Calculated properties

lead-tin yellow type I (Pb₂SnO₄) [P4₂/mbc, #135], +2.4% (100) biaxial strain / PBEsol0 / calculated lowest direct band-gap energy E_dir 3.777 eV
hexagonal AlBN₂ [P6̄m2, #187] / revTPSS / calculated lowest direct band-gap energy E_dir 1.983 eV
TaNb3N4 [C2] / HSE / calculated lowest direct band-gap energy E_dir 1.195 eV
rhombohedral Y₃AlO₆ [R3, #146], +1.6% (0001) biaxial strain / HSE06@PBE / calculated lowest direct band-gap energy E_dir 6.109 eV